Relaxed structures from a DFT study of the reaction O-H* + InEt3 → O-InEt2* + C2H6 (first ligand exchange) on α-cristobalite SiO2(101) with 4.9 single silanols per nm²

They can include metastable forms, forms that only their symmetry keeps from distorting, and reference structures, such as a clean host or a free molecule. Many lattices were held, and may come from another functional. Learned potentials proposed many of the starting structures, and made any amorphous part.

A slab (4 C, 25 H, 1 In, 64 O and 32 Si atoms), relaxed in r2SCAN+rVV10 with the first 40 atoms held:
126
Lattice="12.8567 0 0 -2.0524 12.6918 0 0 0 25" pbc="T T F"
H 7.08 2.814 6
H 3.353 5.987 6
H -0.375 9.16 6
H 8.755 12.333 6
H 1.73 0.184 6.474
H 10.859 3.357 6.474
H 7.132 6.53 6.474
H 3.405 9.703 6.474
O 5.86 1.102 7.332
O 2.133 4.275 7.332
O 11.262 7.448 7.332
O 7.535 10.621 7.332
Si 6.589 2.542 7.355
Si 2.862 5.715 7.355
Si -0.866 8.888 7.355
Si 8.264 12.061 7.355
Si 2.254 0.295 7.843
O 9.267 0.518 7.774
Si 11.383 3.467 7.843
O 5.539 3.691 7.774
Si 7.656 6.64 7.843
O 1.812 6.864 7.774
Si 3.929 9.813 7.843
O 10.941 10.037 7.774
O 0 2.816 7.898
O 9.129 5.989 7.898
O 5.402 9.162 7.898
O 1.675 12.335 7.898
Si 5.232 0.017 8.345
O 2.383 1.84 8.29
Si 1.505 3.19 8.345
O 11.512 5.013 8.29
Si 10.634 6.363 8.345
O 7.785 8.186 8.29
Si 6.907 9.536 8.345
O 4.058 11.358 8.29
O 7.806 2.577 8.414
O 4.078 5.75 8.414
O 0.351 8.923 8.414
O 9.481 12.096 8.414
Si 9.105 1.719 8.854
O 10.407 2.675 8.867
Si 5.377 4.891 8.859
O 6.682 5.845 8.867
Si 1.652 8.071 8.862
O 2.96 9.017 8.863
Si 10.778 11.238 8.852
O -0.776 12.193 8.865
O 5.282 0.65 9.823
O 1.514 3.828 9.826
O 10.644 6.99 9.831
O 6.948 10.177 9.82
O 10.549 10.661 10.343
O 8.909 1.146 10.356
O 5.172 4.337 10.367
O 1.458 7.564 10.387
Si 4.551 0.382 11.233
O 0.008 2.192 11.238
O 9.162 5.335 11.249
O 5.476 8.481 11.196
Si 6.247 9.907 11.236
O 1.697 11.674 11.165
Si 0.827 3.592 11.262
Si 9.955 6.751 11.265
O 3.558 1.624 11.513
O 5.206 11.105 11.539
O -0.162 4.826 11.593
O 8.937 7.965 11.588
Si 9.349 1.35 11.902
Si 5.597 4.525 11.922
Si 1.883 7.802 11.938
Si 11.027 10.876 11.877
O -0.365 10.264 12.104
O 10.822 0.764 12.183
O 7.08 3.949 12.185
O 3.359 7.199 12.204
O -1.719 12.447 12.241
O 9.432 2.912 12.298
O 5.68 6.088 12.332
O 5.701 0.376 12.386
Si 12.376 1.14 12.382
O 1.984 3.577 12.394
Si 8.633 4.311 12.4
O 11.103 6.774 12.406
Si 4.922 7.509 12.382
O 1.985 9.352 12.379
O 7.38 9.948 12.39
Si 1.153 10.759 12.419
Si 3.296 2.679 12.715
Si -0.409 5.937 12.749
Si 8.709 9.088 12.737
Si 4.98 12.216 12.691
O 8.292 0.525 12.822
O 4.554 3.696 12.845
O 0.834 6.965 12.848
O 9.968 10.094 12.829
O -0.213 1.818 13.842
O 5.223 8.281 13.799
O 1.342 11.61 13.754
O 8.883 5.011 13.853
H 3.122 0.867 13.999
H 0.707 1.771 14.146
O 2.953 1.832 14.061
H 6.138 8.21 14.118
O 8.347 8.356 14.15
H 4.983 10.436 14.052
O 4.708 11.371 14.094
H 9.795 4.974 14.176
O -0.74 5.195 14.162
H -0.375 4.311 14.295
H 8.713 7.476 14.301
H 5.763 1.698 14.598
H 2.983 8.699 14.946
H 0.442 9.075 14.911
In 2.65 11.324 15.419
H 7.025 0.995 15.612
C 6.037 1.462 15.629
C 0.987 8.776 15.811
C 2.456 9.2 15.762
H 0.891 7.688 15.893
H 6.142 2.419 16.153
C 4.995 0.579 16.312
H 4.018 1.07 16.318
H 2.975 8.931 16.686
H 0.463 9.215 16.666
H 5.267 0.4 17.357

A slab (4 C, 25 H, 1 In, 64 O and 32 Si atoms), relaxed in r2SCAN+rVV10 with the first 40 atoms held:
126
Lattice="12.8567 0 0 -2.0524 12.6918 0 0 0 25" pbc="T T F"
H 7.08 2.814 6
H 3.353 5.987 6
H -0.375 9.16 6
H 8.755 12.333 6
H 1.73 0.184 6.474
H 10.859 3.357 6.474
H 7.132 6.53 6.474
H 3.405 9.703 6.474
O 5.86 1.102 7.332
O 2.133 4.275 7.332
O 11.262 7.448 7.332
O 7.535 10.621 7.332
Si 6.589 2.542 7.355
Si 2.862 5.715 7.355
Si -0.866 8.888 7.355
Si 8.264 12.061 7.355
Si 2.254 0.295 7.843
O 9.267 0.518 7.774
Si 11.383 3.467 7.843
O 5.539 3.691 7.774
Si 7.656 6.64 7.843
O 1.812 6.864 7.774
Si 3.929 9.813 7.843
O 10.941 10.037 7.774
O 0 2.816 7.898
O 9.129 5.989 7.898
O 5.402 9.162 7.898
O 1.675 12.335 7.898
Si 5.232 0.017 8.345
O 2.383 1.84 8.29
Si 1.505 3.19 8.345
O 11.512 5.013 8.29
Si 10.634 6.363 8.345
O 7.785 8.186 8.29
Si 6.907 9.536 8.345
O 4.058 11.358 8.29
O 7.806 2.577 8.414
O 4.078 5.75 8.414
O 0.351 8.923 8.414
O 9.481 12.096 8.414
Si 9.105 1.72 8.853
O 10.408 2.676 8.867
Si 5.377 4.891 8.859
O 6.682 5.845 8.867
Si 1.651 8.07 8.862
O 2.96 9.017 8.863
Si 10.778 11.237 8.853
O -0.776 12.193 8.865
O 5.279 0.645 9.825
O 1.517 3.831 9.824
O 10.643 6.994 9.83
O 6.947 10.176 9.82
O 10.551 10.664 10.345
O 8.908 1.149 10.355
O 5.173 4.335 10.366
O 1.461 7.556 10.385
Si 4.55 0.383 11.237
O 0.014 2.191 11.232
O 9.157 5.342 11.245
O 5.467 8.488 11.199
Si 6.244 9.912 11.237
O 1.694 11.677 11.183
Si 0.829 3.594 11.26
Si 9.954 6.756 11.263
O 3.559 1.627 11.517
O 5.208 11.115 11.538
O -0.163 4.826 11.588
O 8.939 7.972 11.586
Si 9.353 1.358 11.899
Si 5.6 4.526 11.919
Si 1.883 7.795 11.937
Si 11.028 10.88 11.88
O -0.367 10.265 12.112
O 10.824 0.768 12.177
O 7.082 3.948 12.185
O 3.359 7.194 12.21
O -1.717 12.451 12.245
O 9.439 2.921 12.291
O 5.685 6.09 12.323
O 5.702 0.38 12.39
Si 12.378 1.144 12.379
O 1.985 3.583 12.391
Si 8.634 4.316 12.396
O 11.102 6.775 12.403
Si 4.922 7.509 12.383
O 1.984 9.345 12.371
O 7.377 9.951 12.391
Si 1.153 10.751 12.431
Si 3.296 2.685 12.715
Si -0.413 5.935 12.746
Si 8.708 9.093 12.736
Si 4.986 12.226 12.69
O 8.294 0.539 12.82
O 4.556 3.701 12.845
O 0.831 6.961 12.849
O 9.965 10.101 12.831
O -0.217 1.828 13.837
O 5.229 8.273 13.801
O 1.348 11.584 13.777
O 8.885 5.015 13.85
H 3.127 0.882 14.016
H 0.701 1.781 14.146
O 2.95 1.845 14.065
H 6.144 8.199 14.118
O 8.346 8.358 14.149
H 5 10.453 14.062
O 4.726 11.388 14.097
H 9.799 4.978 14.171
O -0.752 5.188 14.155
H -0.385 4.306 14.29
H 8.712 7.477 14.296
H 5.783 1.708 14.604
H 2.873 8.742 14.821
In 2.681 11.34 15.424
H 7.031 1.018 15.644
C 6.041 1.483 15.642
C 2.707 9.212 15.794
H 1.691 8.942 16.101
H 6.135 2.444 16.16
C 4.991 0.6 16.316
H 4.012 1.089 16.306
H 4.756 9.007 16.522
C 3.737 8.734 16.812
H 3.719 7.644 16.917
H 5.25 0.43 17.366
H 3.56 9.16 17.804

A slab (4 C, 25 H, 1 In, 64 O and 32 Si atoms), relaxed in r2SCAN+rVV10 with the first 40 atoms held:
126
Lattice="12.8567 0 0 -2.0524 12.6918 0 0 0 25" pbc="T T F"
H 7.08 2.814 6
H 3.353 5.987 6
H -0.375 9.16 6
H 8.755 12.333 6
H 1.73 0.184 6.474
H 10.859 3.357 6.474
H 7.132 6.53 6.474
H 3.405 9.703 6.474
O 5.86 1.102 7.332
O 2.133 4.275 7.332
O 11.262 7.448 7.332
O 7.535 10.621 7.332
Si 6.589 2.542 7.355
Si 2.862 5.715 7.355
Si -0.866 8.888 7.355
Si 8.264 12.061 7.355
Si 2.254 0.295 7.843
O 9.267 0.518 7.774
Si 11.383 3.467 7.843
O 5.539 3.691 7.774
Si 7.656 6.64 7.843
O 1.812 6.864 7.774
Si 3.929 9.813 7.843
O 10.941 10.037 7.774
O 0 2.816 7.898
O 9.129 5.989 7.898
O 5.402 9.162 7.898
O 1.675 12.335 7.898
Si 5.232 0.017 8.345
O 2.383 1.84 8.29
Si 1.505 3.19 8.345
O 11.512 5.013 8.29
Si 10.634 6.363 8.345
O 7.785 8.186 8.29
Si 6.907 9.536 8.345
O 4.058 11.358 8.29
O 7.806 2.577 8.414
O 4.078 5.75 8.414
O 0.351 8.923 8.414
O 9.481 12.096 8.414
Si 5.378 4.891 8.849
Si 9.102 1.717 8.863
O 10.407 2.673 8.865
O 6.679 5.85 8.868
Si 1.655 8.066 8.856
O 2.954 9.024 8.865
Si 10.781 11.24 8.855
O -0.774 12.196 8.865
O 5.245 0.699 9.799
O 1.506 3.828 9.828
O 10.665 6.999 9.824
O 6.904 10.188 9.819
O 5.175 4.305 10.342
O 8.897 1.161 10.369
O 1.507 7.495 10.367
O 10.597 10.674 10.361
Si 4.546 0.481 11.228
O 9.147 5.371 11.233
Si 9.95 6.78 11.246
O 1.682 11.765 11.189
O -0.026 2.228 11.254
Si 0.803 3.622 11.261
O 5.383 8.603 11.26
Si 6.198 10.014 11.255
O 3.522 1.7 11.526
O 8.942 8.013 11.52
O -0.179 4.869 11.569
O 5.212 11.239 11.567
Si 9.306 1.373 11.927
Si 5.609 4.554 11.88
Si 1.9 7.775 11.916
Si 11.025 10.92 11.907
O 10.785 0.785 12.201
O 7.079 3.974 12.182
O 5.717 6.138 12.191
O 2 9.353 12.226
O -0.353 10.359 12.216
O 9.436 2.95 12.285
O 3.365 7.204 12.31
O -1.755 12.491 12.265
O 5.69 0.52 12.356
Si 12.33 1.181 12.399
O 1.949 3.63 12.407
Si 8.632 4.341 12.386
O 11.084 6.81 12.402
Si 4.936 7.528 12.381
O 7.376 9.983 12.371
Si 1.203 10.752 12.367
Si 3.287 2.771 12.72
Si -0.428 5.968 12.736
Si 8.698 9.112 12.686
O 4.536 3.8 12.827
O 0.816 7 12.836
O 9.966 10.104 12.83
Si 4.91 12.285 12.798
O 8.249 0.602 12.873
O 8.88 5.063 13.833
O 1.526 11.467 13.797
O -0.262 1.868 13.856
O 5.385 8.138 13.857
H 6.356 8.099 14.003
H 2.484 11.502 14.013
O 2.97 1.994 14.116
O -0.754 5.22 14.147
O 8.313 8.305 14.062
O 4.48 11.519 14.117
H 3.315 1.096 14.212
H 0.653 1.818 14.172
H 9.785 5.001 14.173
H 8.698 7.425 14.18
H -0.392 4.335 14.277
H 7.616 11.264 14.612
H 2.229 9.174 14.834
H 3.325 6.933 15.287
In 4.753 9.885 15.441
C 2.805 9.004 15.746
C 7.439 11.414 15.681
H 6.878 12.349 15.771
C 2.859 7.515 16.087
H 1.853 7.108 16.233
H 7.274 9.317 16.233
H 8.415 11.566 16.154
C 6.696 10.242 16.314
H 2.301 9.57 16.536
H 3.425 7.319 17.002
H 6.531 10.414 17.383

A slab (4 C, 25 H, 1 In, 64 O and 32 Si atoms), relaxed in r2SCAN+rVV10 with the first 40 atoms held:
126
Lattice="12.8567 0 0 -2.0524 12.6918 0 0 0 25" pbc="T T F"
H 7.08 2.814 6
H 3.353 5.987 6
H -0.375 9.16 6
H 8.755 12.333 6
H 1.73 0.184 6.474
H 10.859 3.357 6.474
H 7.132 6.53 6.474
H 3.405 9.703 6.474
O 5.86 1.102 7.332
O 2.133 4.275 7.332
O 11.262 7.448 7.332
O 7.535 10.621 7.332
Si 6.589 2.542 7.355
Si 2.862 5.715 7.355
Si -0.866 8.888 7.355
Si 8.264 12.061 7.355
Si 2.254 0.294 7.843
O 9.266 0.518 7.774
Si 11.383 3.467 7.843
O 5.539 3.691 7.774
Si 7.656 6.64 7.843
O 1.812 6.864 7.774
Si 3.929 9.813 7.843
O 10.942 10.037 7.774
O 0 2.816 7.898
O 9.129 5.989 7.898
O 5.402 9.162 7.898
O 1.675 12.335 7.898
Si 5.232 0.017 8.345
O 2.383 1.84 8.29
Si 1.505 3.19 8.345
O 11.512 5.013 8.29
Si 10.634 6.363 8.345
O 7.785 8.186 8.29
Si 6.907 9.536 8.345
O 4.058 11.358 8.29
O 7.806 2.577 8.414
O 4.078 5.75 8.414
O 0.351 8.923 8.414
O 9.48 12.096 8.414
Si 9.105 1.719 8.855
O 10.408 2.675 8.867
Si 5.377 4.891 8.859
O 6.682 5.845 8.867
Si 1.652 8.071 8.862
O 2.96 9.017 8.863
Si 10.778 11.238 8.853
O -0.776 12.193 8.865
O 5.282 0.647 9.824
O 1.517 3.828 9.826
O 10.645 6.992 9.83
O 6.949 10.179 9.819
O 10.552 10.662 10.345
O 8.907 1.146 10.356
O 5.172 4.337 10.367
O 1.46 7.563 10.387
Si 4.552 0.383 11.236
O 0.011 2.19 11.235
O 9.164 5.336 11.247
O 5.478 8.483 11.196
Si 6.248 9.91 11.236
O 1.698 11.675 11.175
Si 0.83 3.59 11.263
Si 9.958 6.752 11.265
O 3.559 1.625 11.516
O 5.207 11.108 11.541
O -0.16 4.823 11.593
O 8.941 7.967 11.588
Si 9.35 1.35 11.902
Si 5.6 4.525 11.92
Si 1.886 7.8 11.938
Si 11.029 10.878 11.88
O -0.364 10.265 12.112
O 10.823 0.763 12.179
O 7.083 3.947 12.182
O 3.363 7.199 12.204
O -1.718 12.449 12.244
O 9.436 2.913 12.296
O 5.685 6.089 12.328
O 5.703 0.379 12.389
Si 12.376 1.141 12.38
O 1.985 3.574 12.396
Si 8.635 4.311 12.397
O 11.107 6.774 12.404
Si 4.926 7.509 12.38
O 1.985 9.349 12.382
O 7.382 9.951 12.389
Si 1.155 10.756 12.427
Si 3.299 2.68 12.717
Si -0.407 5.935 12.748
Si 8.711 9.09 12.736
Si 4.981 12.218 12.694
O 8.293 0.528 12.823
O 4.557 3.698 12.846
O 0.837 6.961 12.848
O 9.97 10.095 12.831
O -0.218 1.822 13.839
O 5.23 8.279 13.798
O 1.347 11.6 13.767
O 8.884 5.011 13.851
H 3.132 0.871 14.009
H 0.701 1.774 14.147
O 2.962 1.835 14.067
H 6.145 8.207 14.116
O 8.345 8.358 14.149
H 4.987 10.44 14.056
O 4.708 11.374 14.097
H 9.797 4.974 14.174
O -0.741 5.194 14.161
H -0.375 4.311 14.296
H 8.713 7.478 14.3
H 5.781 1.676 14.645
H 0.482 9.016 14.929
H 3.025 8.688 14.952
In 2.656 11.31 15.429
H 7.032 0.967 15.668
C 6.045 1.437 15.679
C 1.034 8.736 15.832
C 2.495 9.182 15.77
H 0.955 7.647 15.926
H 6.147 2.392 16.206
C 4.993 0.554 16.347
H 4.019 1.05 16.35
H 3.026 8.923 16.691
H 0.506 9.175 16.683
H 5.257 0.365 17.392

A slab (4 C, 25 H, 1 In, 64 O and 32 Si atoms), relaxed in r2SCAN+rVV10 with the first 40 atoms held:
126
Lattice="12.8567 0 0 -2.0524 12.6918 0 0 0 25" pbc="T T F"
H 7.08 2.814 6
H 3.353 5.987 6
H -0.375 9.16 6
H 8.755 12.333 6
H 1.73 0.184 6.474
H 10.859 3.357 6.474
H 7.132 6.53 6.474
H 3.405 9.703 6.474
O 5.86 1.102 7.332
O 2.133 4.275 7.332
O 11.262 7.448 7.332
O 7.535 10.621 7.332
Si 6.589 2.542 7.355
Si 2.862 5.715 7.355
Si -0.866 8.888 7.355
Si 8.264 12.061 7.355
Si 2.254 0.294 7.843
O 9.266 0.518 7.774
Si 11.383 3.467 7.843
O 5.539 3.691 7.774
Si 7.656 6.64 7.843
O 1.812 6.864 7.774
Si 3.929 9.813 7.843
O 10.942 10.037 7.774
O 0 2.816 7.898
O 9.129 5.989 7.898
O 5.402 9.162 7.898
O 1.675 12.335 7.898
Si 5.232 0.017 8.345
O 2.383 1.84 8.29
Si 1.505 3.19 8.345
O 11.512 5.013 8.29
Si 10.634 6.363 8.345
O 7.785 8.186 8.29
Si 6.907 9.536 8.345
O 4.058 11.358 8.29
O 7.806 2.577 8.414
O 4.078 5.75 8.414
O 0.351 8.923 8.414
O 9.48 12.096 8.414
Si 9.106 1.719 8.854
O 10.408 2.675 8.867
Si 5.377 4.892 8.859
O 6.681 5.846 8.867
Si 1.652 8.071 8.862
O 2.96 9.017 8.864
Si 10.778 11.238 8.854
O -0.776 12.193 8.865
O 5.28 0.645 9.825
O 1.517 3.832 9.824
O 10.645 6.994 9.829
O 6.944 10.178 9.82
O 10.553 10.664 10.346
O 8.911 1.148 10.356
O 5.172 4.335 10.366
O 1.457 7.561 10.387
Si 4.552 0.384 11.238
O 0.015 2.193 11.233
O 9.155 5.345 11.245
O 5.47 8.488 11.201
Si 6.245 9.912 11.239
O 1.701 11.675 11.187
Si 0.829 3.596 11.259
Si 9.954 6.758 11.263
O 3.558 1.626 11.514
O 5.209 11.115 11.546
O -0.164 4.828 11.586
O 8.94 7.975 11.585
Si 9.356 1.361 11.899
Si 5.599 4.525 11.919
Si 1.883 7.796 11.938
Si 11.03 10.88 11.881
O -0.363 10.267 12.114
O 10.827 0.771 12.181
O 7.082 3.948 12.184
O 3.359 7.192 12.203
O -1.715 12.452 12.244
O 9.441 2.924 12.29
O 5.683 6.089 12.325
O 5.705 0.388 12.389
Si 12.381 1.145 12.38
O 1.986 3.586 12.389
Si 8.633 4.318 12.396
O 11.102 6.776 12.403
Si 4.921 7.508 12.383
O 1.985 9.344 12.382
O 7.38 9.953 12.391
Si 1.156 10.751 12.436
Si 3.294 2.685 12.712
Si -0.413 5.935 12.745
Si 8.71 9.094 12.737
Si 4.988 12.232 12.692
O 8.297 0.543 12.821
O 4.556 3.698 12.845
O 0.831 6.961 12.849
O 9.969 10.101 12.832
O -0.208 1.829 13.838
O 5.221 8.271 13.803
O 1.348 11.588 13.78
O 8.883 5.015 13.85
H 3.12 0.881 14.01
H 0.713 1.784 14.141
O 2.941 1.843 14.06
H 6.135 8.198 14.123
O 8.348 8.358 14.148
H 4.989 10.466 14.074
O 4.723 11.403 14.105
H 9.797 4.978 14.172
O -0.752 5.187 14.154
H -0.386 4.304 14.288
H 8.714 7.477 14.296
H 5.775 1.746 14.609
H 2.892 8.752 14.918
In 2.68 11.379 15.43
H 7.017 1.065 15.661
C 6.026 1.527 15.65
C 2.769 9.269 15.873
H 6.113 2.492 16.163
C 4.973 0.644 16.319
H 3.994 1.131 16.304
H 1.786 8.984 16.261
H 4.868 9.169 16.475
C 3.879 8.891 16.851
H 3.902 7.811 17.033
H 5.227 0.474 17.37
H 3.755 9.38 17.822
